Computed values

compound  symmetry  method  net magnetic moment [μB/atom]
rhombohedral Sc$_4$CoNi$_2$Ir  R$\bar{3}$m  r2SCAN meta-GGA  0.23
monoclinic Tl$_3$TcBr$_7$  Cm  r2SCAN+rVV10  0.00
cubic Y$_{12}$Co$_6$Si  Im$\bar{3}$  r2SCAN meta-GGA  0.03
monoclinic Na$_2$FeCl$_2$F$_4$  C2/m  r2SCAN+U  0.00
orthorhombic La$_7$Co$_2$In$_2$  Cmmm  r2SCAN meta-GGA  0.00
EuAuSn  Imm2  r2SCAN meta-GGA  0.00
monoclinic MnRuSb$_6$  C2/m  r2SCAN+rVV10  0.38
tetragonal LaFeRuSi$_2$  I$\bar{4}$m2  r2SCAN meta-GGA  0.00
orthorhombic Co$_2$Ni$_3$Pt$_3$  Immm  r2SCAN meta-GGA  0.93
LiPu2S4Sc  P2/m  r2SCAN meta-GGA  0.00
Ti6Ga2C  P-62m  r2SCAN meta-GGA  0.00
Sr2MnAlS5  P1  r2SCAN meta-GGA  0.00
Fr2CdZn3F12  R-3m  r2SCAN meta-GGA  0.11
monoclinic Ca(O$_2$)$_2$  P2/m  r2SCAN+rVV10  0.00
triclinic Cu$_4$O(PO$_4$)$_2$  P$\bar{1}$  r2SCAN+U  0.00
orthorhombic CrRh$_6$In$_5$  Cmmm  r2SCAN meta-GGA  0.00
orthorhombic Sc$_5$InGa$_6$  Immm  r2SCAN meta-GGA  0.00
orthorhombic La$_2$FeC$_2$  Pnma  r2SCAN meta-GGA  0.00
triclinic CaCuP$_2$O$_7$  P$\bar{1}$  r2SCAN meta-GGA  0.00
orthorhombic HfFeH$_3$  Cmcm  r2SCAN meta-GGA  0.00
monoclinic Rb$_2$Sc$_2$PaSe$_6$  C2/m  r2SCAN+rVV10  0.09
hexagonal Zr$_3$FeAl$_3$Sn$_2$  P$\bar{6}$2m  r2SCAN meta-GGA  0.00
Ca4Mn3O3(BO3)3(CO3)  P63  r2SCAN+U  0.46
monoclinic KCoTiSe$_3$  P2$_1$/m  r2SCAN meta-GGA  0.00
KRhF6  R-3  r2SCAN meta-GGA  0.00
rhombohedral NaBi$_2$MnO$_6$  R3  r2SCAN+U  0.20
rhombohedral RbCo$_2$CrCl$_8$  R$\bar{3}$  r2SCAN+U+rVV10  0.25
BaEuAsI  R3m  r2SCAN+rVV10  1.75
orthorhombic Rb$_3$CuBr$_5$  Ibam  r2SCAN+rVV10  0.11
trigonal Ce$_2$PI$_2$  P$\bar{3}$m1  r2SCAN+rVV10  0.44
monoclinic Mo$_4$Ru  C2/m  r2SCAN meta-GGA  0.00
orthorhombic RbSrTiF$_6$  Imma  r2SCAN+U  0.11